DFT results

CsAgF3 perovskite (I4/mcm, #140); HSE06; max. atomic moment: 0.56 μB; saturation magnetization: 0.00 T
Th2Pa2U (C2/m); PBE; max. atomic moment: 1.69 μB; saturation magnetization: 0.00 T; magnitude of the spin polarisation of the Fermi-level density of states: 0.0 %; magnetic energy difference ΔE = E_other − EFM (lowest-energy other order): -15 meV per magnetic atom
Ba4 Co6 O13 (I-43m, #217); r²SCAN+U; max. atomic moment: 2.73 μB; saturation magnetization: 0.00 T; magnetic energy difference ΔE = E_other − EFM (lowest-energy other order): -272 meV per magnetic atom
Ba1 Cu1 Np1 S3 (Cmcm, #63); r2SCAN; max. atomic moment: 3.63 μB; saturation magnetization: 0.32 T
Li4CrSbO6 (C2); r2SCAN; max. atomic moment: 2.41 μB; saturation magnetization: 0.00 T; magnetic energy difference ΔE = E_other − EFM (lowest-energy other order): -5 meV per magnetic atom
B4 Mn5 W1 (P4_12_12, #92); r2SCAN; max. atomic moment: 2.31 μB; saturation magnetization: 1.28 T; magnitude of the spin polarisation of the Fermi-level density of states: 34 %; magnetic energy difference ΔE = E_other − EFM (lowest-energy other order): 78 meV per magnetic atom
Ge2 Y3 (P4/mbm, #127); r2SCAN; max. atomic moment: 0.11 μB; saturation magnetization: 0.06 T; magnitude of the spin polarisation of the Fermi-level density of states: 1 %; magnetic energy difference ΔE = E_other − EFM (lowest-energy other order): 4 meV per magnetic atom
C1 Co2 Mn2 (P4/mmm, #123); PBE; max. atomic moment: 3.59 μB; saturation magnetization: 0.55 T; magnitude of the spin polarisation of the Fermi-level density of states: 9 %; magnetic energy difference ΔE = E_other − EFM (lowest-energy other order): -140 meV per magnetic atom